Calculated properties

At the binary-encounter-Bethe (BEB) theory on Hartree-Fock orbitals with an ωB97M-V threshold level, gaseous AlCl2(NH2) (name: amidodichloroaluminium) (remark: not checked against measurements) shows a Maxwellian-averaged ionization rate coefficient at an electron temperature of 2 eV of 1.8e-16 m³/s, a Maxwellian-averaged ionization rate coefficient at an electron temperature of 3 eV of 1.8e-15 m³/s, a Maxwellian-averaged ionization rate coefficient at an electron temperature of 5 eV of 1.3e-14 m³/s and a Maxwellian-averaged ionization rate coefficient at an electron temperature of 10 eV of 7.5e-14 m³/s. According to binary-encounter-Bethe (BEB) theory on Hartree-Fock orbitals with an ωB97M-V threshold, gaseous PtCl3 (name: platinum trichloride) (remark: not checked against measurements; Hartree-Fock's electronic state may differ from DFT's) has a Maxwellian-averaged ionization rate coefficient at an electron temperature of 2 eV of 1.7e-16 m³/s, a Maxwellian-averaged ionization rate coefficient at an electron temperature of 3 eV of 1.9e-15 m³/s, a Maxwellian-averaged ionization rate coefficient at an electron temperature of 5 eV of 1.5e-14 m³/s and a Maxwellian-averaged ionization rate coefficient at an electron temperature of 10 eV of 8.6e-14 m³/s. At the binary-encounter-Bethe (BEB) theory on Hartree-Fock orbitals with an ωB97M-V threshold level, gaseous GaH2(OiPr) (name: dihydrido(isopropoxo)gallium) (remark: not checked against measurements) shows a Maxwellian-averaged ionization rate coefficient at an electron temperature of 2 eV of 2.1e-16 m³/s, a Maxwellian-averaged ionization rate coefficient at an electron temperature of 3 eV of 1.9e-15 m³/s, a Maxwellian-averaged ionization rate coefficient at an electron temperature of 5 eV of 1.4e-14 m³/s and a Maxwellian-averaged ionization rate coefficient at an electron temperature of 10 eV of 8.2e-14 m³/s. According to binary-encounter-Bethe (BEB) theory on Hartree-Fock orbitals with an ωB97M-V threshold, gaseous SiMe2(NMe2)2 (name: bis(dimethylamino)dimethylsilane) (remark: not checked against measurements) has a Maxwellian-averaged ionization rate coefficient at an electron temperature of 2 eV of 6.8e-16 m³/s, a Maxwellian-averaged ionization rate coefficient at an electron temperature of 3 eV of 4.8e-15 m³/s, a Maxwellian-averaged ionization rate coefficient at an electron temperature of 5 eV of 3e-14 m³/s and a Maxwellian-averaged ionization rate coefficient at an electron temperature of 10 eV of 1.6e-13 m³/s. According to binary-encounter-Bethe (BEB) theory on Hartree-Fock orbitals with an ωB97M-V threshold, gaseous InCl2(OtBu) (name: (tert-butoxo)dichloroindium) (remark: not checked against measurements) has a Maxwellian-averaged ionization rate coefficient at an electron temperature of 2 eV of 2.7e-16 m³/s, a Maxwellian-averaged ionization rate coefficient at an electron temperature of 3 eV of 2.8e-15 m³/s, a Maxwellian-averaged ionization rate coefficient at an electron temperature of 5 eV of 2.2e-14 m³/s and a Maxwellian-averaged ionization rate coefficient at an electron temperature of 10 eV of 1.3e-13 m³/s. At the binary-encounter-Bethe (BEB) theory on Hartree-Fock orbitals with an ωB97M-V threshold level, gaseous Mo(OEt) (name: ethoxomolybdenum) (remark: not checked against measurements; Hartree-Fock's electronic state may differ from DFT's) shows a Maxwellian-averaged ionization rate coefficient at an electron temperature of 2 eV of 8.2e-16 m³/s, a Maxwellian-averaged ionization rate coefficient at an electron temperature of 3 eV of 4.5e-15 m³/s, a Maxwellian-averaged ionization rate coefficient at an electron temperature of 5 eV of 2.2e-14 m³/s and a Maxwellian-averaged ionization rate coefficient at an electron temperature of 10 eV of 9.8e-14 m³/s. At the binary-encounter-Bethe (BEB) theory on Hartree-Fock orbitals with an ωB97M-V threshold level, gaseous GeMe(OMe) (name: methoxo(methyl)germanium) (remark: not checked against measurements) shows a Maxwellian-averaged ionization rate coefficient at an electron temperature of 2 eV of 4.3e-16 m³/s, a Maxwellian-averaged ionization rate coefficient at an electron temperature of 3 eV of 2.8e-15 m³/s, a Maxwellian-averaged ionization rate coefficient at an electron temperature of 5 eV of 1.6e-14 m³/s and a Maxwellian-averaged ionization rate coefficient at an electron temperature of 10 eV of 7.8e-14 m³/s. According to binary-encounter-Bethe (BEB) theory on Hartree-Fock orbitals with an ωB97M-V threshold, gaseous TiCl3 (name: titanium trichloride) (remark: not checked against measurements; Hartree-Fock's electronic state may differ from DFT's) has a Maxwellian-averaged ionization rate coefficient at an electron temperature of 2 eV of 3e-16 m³/s, a Maxwellian-averaged ionization rate coefficient at an electron temperature of 3 eV of 2.5e-15 m³/s, a Maxwellian-averaged ionization rate coefficient at an electron temperature of 5 eV of 1.7e-14 m³/s and a Maxwellian-averaged ionization rate coefficient at an electron temperature of 10 eV of 8.9e-14 m³/s. According to binary-encounter-Bethe (BEB) theory on Hartree-Fock orbitals with an ωB97M-V threshold, gaseous CF3OCH3 (name: methyl trifluoromethyl ether) (remark: not checked against measurements) has a Maxwellian-averaged ionization rate coefficient at an electron temperature of 2 eV of 2.8e-17 m³/s, a Maxwellian-averaged ionization rate coefficient at an electron temperature of 3 eV of 3.7e-16 m³/s, a Maxwellian-averaged ionization rate coefficient at an electron temperature of 5 eV of 3.9e-15 m³/s and a Maxwellian-averaged ionization rate coefficient at an electron temperature of 10 eV of 3.1e-14 m³/s. At the binary-encounter-Bethe (BEB) theory on Hartree-Fock orbitals with an ωB97M-V threshold level, gaseous Sn(tBu)(NMe2) (name: (tert-butyl)(dimethylamido)tin) (remark: not checked against measurements) shows a Maxwellian-averaged ionization rate coefficient at an electron temperature of 2 eV of 1.2e-15 m³/s, a Maxwellian-averaged ionization rate coefficient at an electron temperature of 3 eV of 7e-15 m³/s, a Maxwellian-averaged ionization rate coefficient at an electron temperature of 5 eV of 3.7e-14 m³/s and a Maxwellian-averaged ionization rate coefficient at an electron temperature of 10 eV of 1.7e-13 m³/s. According to binary-encounter-Bethe (BEB) theory on Hartree-Fock orbitals with an ωB97M-V threshold, gaseous Rh(hfac)(CO) (name: carbonyl(hexafluoroacetylacetonato)rhodium) (remark: not checked against measurements; Hartree-Fock's electronic state may differ from DFT's) has a Maxwellian-averaged ionization rate coefficient at an electron temperature of 2 eV of 4.8e-16 m³/s, a Maxwellian-averaged ionization rate coefficient at an electron temperature of 3 eV of 3.3e-15 m³/s, a Maxwellian-averaged ionization rate coefficient at an electron temperature of 5 eV of 2e-14 m³/s and a Maxwellian-averaged ionization rate coefficient at an electron temperature of 10 eV of 1.2e-13 m³/s. At the binary-encounter-Bethe (BEB) theory on Hartree-Fock orbitals with an ωB97M-V threshold level, gaseous HfCpF (name: (cyclopentadienyl)fluorohafnium) (remark: not checked against measurements; its ionization threshold is unsure; Hartree-Fock's electronic state may differ from DFT's; spin-contaminated) shows a Maxwellian-averaged ionization rate coefficient at an electron temperature of 2 eV of 1.5e-15 m³/s, a Maxwellian-averaged ionization rate coefficient at an electron temperature of 3 eV of 7.3e-15 m³/s, a Maxwellian-averaged ionization rate coefficient at an electron temperature of 5 eV of 3.2e-14 m³/s and a Maxwellian-averaged ionization rate coefficient at an electron temperature of 10 eV of 1.3e-13 m³/s. At the binary-encounter-Bethe (BEB) theory on Hartree-Fock orbitals with an ωB97M-V threshold level, gaseous Cr(CO)4 (name: tetracarbonylchromium) (remark: not checked against measurements; Hartree-Fock's electronic state may differ from DFT's) shows a Maxwellian-averaged ionization rate coefficient at an electron temperature of 2 eV of 4.1e-16 m³/s, a Maxwellian-averaged ionization rate coefficient at an electron temperature of 3 eV of 2.5e-15 m³/s, a Maxwellian-averaged ionization rate coefficient at an electron temperature of 5 eV of 1.4e-14 m³/s and a Maxwellian-averaged ionization rate coefficient at an electron temperature of 10 eV of 7.7e-14 m³/s. According to binary-encounter-Bethe (BEB) theory on Hartree-Fock orbitals with an ωB97M-V threshold, gaseous GeH2(NH3) (name: amminedihydridogermanium) (remark: not checked against measurements) has a Maxwellian-averaged ionization rate coefficient at an electron temperature of 2 eV of 8.8e-16 m³/s, a Maxwellian-averaged ionization rate coefficient at an electron temperature of 3 eV of 4.7e-15 m³/s, a Maxwellian-averaged ionization rate coefficient at an electron temperature of 5 eV of 2.1e-14 m³/s and a Maxwellian-averaged ionization rate coefficient at an electron temperature of 10 eV of 7.9e-14 m³/s. According to binary-encounter-Bethe (BEB) theory on Hartree-Fock orbitals with an ωB97M-V threshold, gaseous PbMe2 (name: dimethyllead) (remark: not checked against measurements; too low, as an outer core shell is left out) has a Maxwellian-averaged ionization rate coefficient at an electron temperature of 2 eV of 8.2e-16 m³/s, a Maxwellian-averaged ionization rate coefficient at an electron temperature of 3 eV of 4.6e-15 m³/s, a Maxwellian-averaged ionization rate coefficient at an electron temperature of 5 eV of 2.3e-14 m³/s and a Maxwellian-averaged ionization rate coefficient at an electron temperature of 10 eV of 9.4e-14 m³/s. According to binary-encounter-Bethe (BEB) theory on Hartree-Fock orbitals with an ωB97M-V threshold, gaseous SnEt2Cl2 (name: dichlorodiethyltin) (remark: not checked against measurements) has a Maxwellian-averaged ionization rate coefficient at an electron temperature of 2 eV of 3.5e-16 m³/s, a Maxwellian-averaged ionization rate coefficient at an electron temperature of 3 eV of 3.4e-15 m³/s, a Maxwellian-averaged ionization rate coefficient at an electron temperature of 5 eV of 2.5e-14 m³/s and a Maxwellian-averaged ionization rate coefficient at an electron temperature of 10 eV of 1.4e-13 m³/s. According to binary-encounter-Bethe (BEB) theory on Hartree-Fock orbitals with an ωB97M-V threshold, gaseous GeHBr (name: bromogermylene) (remark: not checked against measurements) has a Maxwellian-averaged ionization rate coefficient at an electron temperature of 2 eV of 3.9e-16 m³/s, a Maxwellian-averaged ionization rate coefficient at an electron temperature of 3 eV of 2.9e-15 m³/s, a Maxwellian-averaged ionization rate coefficient at an electron temperature of 5 eV of 1.7e-14 m³/s and a Maxwellian-averaged ionization rate coefficient at an electron temperature of 10 eV of 7.3e-14 m³/s. At the binary-encounter-Bethe (BEB) theory on Hartree-Fock orbitals with an ωB97M-V threshold level, gaseous Pd(OH) (name: hydroxopalladium) (remark: not checked against measurements; Hartree-Fock's electronic state may differ from DFT's) shows a Maxwellian-averaged ionization rate coefficient at an electron temperature of 2 eV of 2.5e-16 m³/s, a Maxwellian-averaged ionization rate coefficient at an electron temperature of 3 eV of 1.8e-15 m³/s, a Maxwellian-averaged ionization rate coefficient at an electron temperature of 5 eV of 1.1e-14 m³/s and a Maxwellian-averaged ionization rate coefficient at an electron temperature of 10 eV of 5.5e-14 m³/s. At the binary-encounter-Bethe (BEB) theory on Hartree-Fock orbitals with an ωB97M-V threshold level, gaseous Mo(OH)2 (name: dihydroxomolybdenum) (remark: not checked against measurements; Hartree-Fock's electronic state may differ from DFT's) shows a Maxwellian-averaged ionization rate coefficient at an electron temperature of 2 eV of 3.7e-16 m³/s, a Maxwellian-averaged ionization rate coefficient at an electron temperature of 3 eV of 2.3e-15 m³/s, a Maxwellian-averaged ionization rate coefficient at an electron temperature of 5 eV of 1.3e-14 m³/s and a Maxwellian-averaged ionization rate coefficient at an electron temperature of 10 eV of 6e-14 m³/s. At the binary-encounter-Bethe (BEB) theory on Hartree-Fock orbitals with an ωB97M-V threshold level, gaseous ZrF (name: zirconium monofluoride) (remark: not checked against measurements; Hartree-Fock's electronic state may differ from DFT's; a ground state's spin is unsure) shows a Maxwellian-averaged ionization rate coefficient at an electron temperature of 2 eV of 1.6e-15 m³/s, a Maxwellian-averaged ionization rate coefficient at an electron temperature of 3 eV of 6.9e-15 m³/s, a Maxwellian-averaged ionization rate coefficient at an electron temperature of 5 eV of 2.4e-14 m³/s and a Maxwellian-averaged ionization rate coefficient at an electron temperature of 10 eV of 7.5e-14 m³/s. At the binary-encounter-Bethe (BEB) theory on Hartree-Fock orbitals with an ωB97M-V threshold level, gaseous MoCl3(OEt) (name: trichloro(ethoxo)molybdenum) (remark: not checked against measurements; Hartree-Fock's electronic state may differ from DFT's) shows a Maxwellian-averaged ionization rate coefficient at an electron temperature of 2 eV of 3e-16 m³/s, a Maxwellian-averaged ionization rate coefficient at an electron temperature of 3 eV of 2.7e-15 m³/s, a Maxwellian-averaged ionization rate coefficient at an electron temperature of 5 eV of 2.1e-14 m³/s and a Maxwellian-averaged ionization rate coefficient at an electron temperature of 10 eV of 1.2e-13 m³/s. According to binary-encounter-Bethe (BEB) theory on Hartree-Fock orbitals with an ωB97M-V threshold, gaseous Ta(NH2)5 (name: pentaamidotantalum) (remark: not checked against measurements; Hartree-Fock's electronic state may differ from DFT's) has a Maxwellian-averaged ionization rate coefficient at an electron temperature of 2 eV of 5.7e-16 m³/s, a Maxwellian-averaged ionization rate coefficient at an electron temperature of 3 eV of 4.1e-15 m³/s, a Maxwellian-averaged ionization rate coefficient at an electron temperature of 5 eV of 2.5e-14 m³/s and a Maxwellian-averaged ionization rate coefficient at an electron temperature of 10 eV of 1.2e-13 m³/s. At the binary-encounter-Bethe (BEB) theory on Hartree-Fock orbitals with an ωB97M-V threshold level, gaseous Rh(CO)(N2) (name: carbonyl(dinitrogen)rhodium) (remark: not checked against measurements; Hartree-Fock's electronic state may differ from DFT's) shows a Maxwellian-averaged ionization rate coefficient at an electron temperature of 2 eV of 4.8e-16 m³/s, a Maxwellian-averaged ionization rate coefficient at an electron temperature of 3 eV of 2.9e-15 m³/s, a Maxwellian-averaged ionization rate coefficient at an electron temperature of 5 eV of 1.6e-14 m³/s and a Maxwellian-averaged ionization rate coefficient at an electron temperature of 10 eV of 7.3e-14 m³/s. At the binary-encounter-Bethe (BEB) theory on Hartree-Fock orbitals with an ωB97M-V threshold level, gaseous InF3(NHMe2) (name: (dimethylamine)trifluoroindium) (remark: not checked against measurements) shows a Maxwellian-averaged ionization rate coefficient at an electron temperature of 2 eV of 5.6e-17 m³/s, a Maxwellian-averaged ionization rate coefficient at an electron temperature of 3 eV of 7.7e-16 m³/s, a Maxwellian-averaged ionization rate coefficient at an electron temperature of 5 eV of 7.8e-15 m³/s and a Maxwellian-averaged ionization rate coefficient at an electron temperature of 10 eV of 5.9e-14 m³/s.